Simulation summary

Q: What does PBEsol give for Zn2SnGeO6 in C2/m?
A: The electron effective mass is 0.22 m_e.

Task: estimate the PBEsol result for the (001) facet of rocksalt lead(II) telluride in Fm-3m (t_film = 12.9 Å).
Answer: mean distance to the nearest neighbour 3.049 Å, distance between the film's outermost nuclei 9.747 Å and shortest distance between two atoms 3.030 Å

Task: estimate the PBEsol result for the (100) facet of orthorhombic NiCo2Si6 in Immm (t_film = 3.8 Å).
Answer: work function 4.81 eV

Task: estimate the LDA result for the (100) surface of K2PtH4 in I4/mmm (8.5 Å film).
Answer: ionization potential 4.98 eV

Task: estimate the PBEsol result for Ge replacing As (Ge_{As}) in orthorhombic Nb2AsP in Imm2 (11.1% Ge substitution).
Answer: lattice constant a 3.355 Å, lattice constant b 3.409 Å, lattice constant c 11.44 Å, mean distance from the doped site to its 6 nearest neighbours 2.604 Å and change in volume per atom 0.051 %

Q: What does PBEsol give for monoclinic Ge3Sn2SiN8 in C2?
A: The shear modulus (Hill average) is 75.49 GPa, the Young's modulus (Hill average) is 195.3 GPa, the highest zone-centre vibration of the computed cell is 842.1 cm⁻¹ and the energy of mixing from Ge3Si3N8 and Ge3Sn3N8 in the C2 structure is 1.448 meV/atom.

Task: estimate the LDA result for a neutral Te-on-Sb antisite defect (Te_{Sb}) (site 3 of 3) in trigonal BiSbTe2 in P3m1 (periodic cell with 36 atoms).
Answer: mean outward shift of the defect site's first shell of neighbours 0.102 Å and largest shift of a host atom 0.105 Å

Task: estimate the revPBE result for the (001) surface of W4GaS8 in F-43m (9.8 Å film).
Answer: work function 4.57 eV

Q: What does PBE give for the (110) surface of AlN in F-43m (7.7 Å film)?
A: The ionization potential is 5.41 eV.
Measurements on AlN (P63mc) find an ionisation energy of 9.5 eV (air-exposed epitaxial film, unchanged after sputter and anneal, synchrotron ARUPS).

Q: What does PBE give for the (100) facet of monoclinic CoNiGeSi in P2_1 (t_film = 4.5 Å)?
A: The density of states within about 0.2 eV of the Fermi level is 0.688 states/eV per atom.

Q: What does PBE give for a sheet of Sn2Se3S?
A: The lattice constant a is 7.651 Å and the height between the outermost atoms is 3.225 Å.

Q: What does BLYP give for a (001) surface slab of CoCu2 (t ≈ 11 Å, outermost Cu atoms replaced with Ni)?
A: The density of states within about 0.2 eV of the Fermi level is 1.161 states/eV per atom, the spin polarisation near the Fermi level is -71.35 % and the largest spin moment on one atom is 1.607 μB.

Task: estimate the PW91 result for cubic Sn3SiGe4 in P-43m.
Answer: density of states within about 0.4 eV of the Fermi level 0.071 states/eV per atom

Task: estimate the PBE result for the (010) facet of monoclinic Hg2SSe in Cm (t_film = 8.5 Å).
Answer: theoretical smallest direct gap 0.956 eV

Q: What does PBEsol give for a neutral vacant Fe site (Va_{Fe}) (site 2 of 2) in tetragonal Fe6PtPd in P4/mmm (periodic cell with 32 atoms)?
A: The mean outward shift of the defect site's first shell of neighbours is -0.041 Å and the largest shift of a host atom is 0.103 Å.

Task: estimate the PBEsol result for Mo replacing Nb (Mo_{Nb}) (site 2 of 2) in monoclinic LaYNb2O8 in C2 (1-in-4 replacement).
Answer: net spin moment of the cell 1 μB and largest spin moment on one atom 0.734 μB

Task: estimate the HSE06 result for cubic Cd3HgS4 in P-43m.
Answer: theoretical band gap 1.43 eV

Q: What does CHGNet 0.3.0 (machine-learned potential) give for the (11-20) surface of Al5P2As3 in R3m (6.0 Å film)?
A: The surface energy is 0.49 J/m2.

Task: estimate the PBE result for the (11-20) facet of rhombohedral RuRh in R-3m (t_film = 5.4 Å).
Answer: work function 4.70 eV

Q: What does CHGNet 0.3.0 (machine-learned potential) give for the (100) facet of tetragonal TiVO4 in I-4m2 (t_film = 5.7 Å)?
A: The surface energy is 0.41 J/m2.

Task: estimate the r2SCAN result for tetragonal Rb2TeBrCl5 in I4mm.
Answer: theoretical band gap 2.58 eV

Task: estimate the r2SCAN result for Ga substituting for Co (6-fold site) in Co9S8 in I4/mmm (1 in 18).
Answer: density of states within about 0.4 eV of the Fermi level 0.541 states/eV per atom

Q: What does rSCAN give for the (010) facet of monoclinic Pb5S4Se in C2/m (t_film = 8.6 Å)?
A: The ionization potential is 4.91 eV.

Q: What does r2SCAN give for a (010) surface slab of CoCuSi2 (roughly 11 angstroms thick, using the ordered phase's crystallographic axes, outermost copper atoms replaced by lithium)?
A: The work function is 2.41 eV.

Q: What does r2SCAN give for the (10-10) facet of wurtzite indium(III) arsenide in P6_3mc (t_film = 11.2 Å)?
A: The electron affinity is 4.21 eV.
Experimentally, InAs (cubic, F-43m) has an electron affinity of 4.9 eV.

Task: estimate the PBE result for Cd replacing Zn (Cd_{Zn}) in orthorhombic ZnSnPAs in Pmm2 (1-in-8 replacement).
Answer: lattice constant a 4.137 Å, lattice constant b 4.152 Å, lattice constant c 5.841 Å, mean distance from the doped site to its 4 nearest neighbours 2.599 Å and change in volume per atom 1.473 %

Task: estimate the rVV10 result for an atomically thin sheet of monoclinic SnGeF4 in P2_1 (1L).
Answer: ionization potential 6.48 eV

Q: What does GW (G0W0@PBEsol) give for Ga3AlN4 in Pm?
A: The theoretical band gap is 3.40 eV.
In experiments on Al0.25Ga0.75N (alloy, amorphous), the optical gap is 4.1 eV (film, from transmission cutoff near 300 nm, UV-visible transmission).

Q: What does LDA give for a (001) surface slab of MgMnGe (t ≈ 13 Å, outermost Mg atoms replaced with Cd) (remark: doubtful)?
A: The density of states within about 0.2 eV of the Fermi level is 0.534 states/eV per atom and the spin polarisation near the Fermi level is -32.39 %.

Task: estimate the PBE result for the (100) facet of orthorhombic sodium bismuth sulfide in Fdd2 (t_film = 8.1 Å).
Answer: ionization potential 4.86 eV

Task: estimate the r2SCAN result for Sb replacing Cu (Sb_{Cu}) (3-fold site) in covellite copper monosulfide in P6_3/mmc (5.56% Sb substitution) (remark: doubtful: the cell's symmetry or starting geometry may have kept it from a lower structure).
Answer: lattice constant a 3.852 Å, lattice constant c 16.21 Å, mean distance from the doped site to its 3 nearest neighbours 2.528 Å and change in volume per atom 3.351 %

Q: What does PBEsol give for the (100) facet of tetragonal Al2Cd in I4/mmm (t_film = 7.6 Å)?
A: The theoretical band gap is 0.00 eV.